Compound	Space group	Case	Functional	Remark	Result
C14 TiCr2	P63/mmc	-	BEEF-vdW	-	density of states within about 0.4 eV of the Fermi level 0.805 states/eV per atom
Sc3RhPt3	R-3	-	r2SCAN+rVV10	-	density of states within about 0.4 eV of the Fermi level 0.469 states/eV per atom
Rh2AuIn	P4/mmm	Ga substituting for Au, 25% Ga	DFT-r2SCAN	-	density of states within about 0.4 eV of the Fermi level 0.717 states/eV per atom
monteponite (cadmium monoxide)	-	-	r2SCAN+D3(BJ)	doubtful: the average over energy may be far from the value at the Fermi level itself, and can even change the other way	density of states within about 0.4 eV of the Fermi level 0.237 states/eV per atom
LaRhIn	P31m	neutral La-on-In antisite, 27-atom cell	DFT (LDA)	-	density of states within about 0.4 eV of the Fermi level 0.731 states/eV per atom
rutile ruthenium oxide	-	S substituting for O (S_{O}), 1 in 16	HSEsol	-	density of states within about 0.4 eV of the Fermi level 0.256 states/eV per atom
Cu₃Pd₃Mg₂	Pmmm	neutral antisite Cu on the Mg sublattice (Cu_{Mg}), 32-atom cell	DFT-HSE06	-	density of states within about 0.4 eV of the Fermi level 0.200 states/eV per atom
IrTa₇	Pm3̄	neutral antisite Ir on the Ta sublattice (Ir_{Ta}) (12-fold site), 32-atom cell	DFT-r2SCAN	-	density of states within about 0.4 eV of the Fermi level 0.694 states/eV per atom
W₃TaS₂Se₆	Pm	neutral antisite Se on the W sublattice (Se_{W}) (site 2 of 3), 24-atom cell	rVV10	-	density of states within about 0.4 eV of the Fermi level 0.218 states/eV per atom
GaZn₃Au₄Sr₂	C222	Al substituting for Zn (Al_{Zn}) (4-fold site), 1 in 9	BEEF-vdW	-	density of states within about 0.4 eV of the Fermi level 0.432 states/eV per atom
Y3Sn2Ge2	Cmcm	-	DFT-r2SCAN	-	density of states within about 0.4 eV of the Fermi level 0.341 states/eV per atom; energy of mixing from Y3Ge4 and Y3Sn4 in the Cmcm structure -1.943 meV/atom
Zr₃Hf₂Sb₃	P6₃/mcm	-	HISS	-	density of states within about 0.4 eV of the Fermi level 0.662 states/eV per atom
Ni₃AgY₂Ge₄	C222	Hf substituting for Y (Hf_{Y}), 1 in 6	HISS	-	density of states within about 0.4 eV of the Fermi level 0.282 states/eV per atom
Al₄Au₃Sr₂Sb	P4̄m2	Zn substituting for Au (Zn_{Au}) (4-fold site), 1 in 12	r2SCAN+SOC	-	density of states within about 0.4 eV of the Fermi level 0.392 states/eV per atom
Au₂Sr₂Sb	C2/m	neutral Au interstitial (Auᵢ), 30-atom cell	HSEsol	-	density of states within about 0.4 eV of the Fermi level 0.317 states/eV per atom
CdSe	Fm-3m	Bi substituting for Se, 1 in 16	DFT-PBEsol	-	density of states within about 0.4 eV of the Fermi level 0.292 states/eV per atom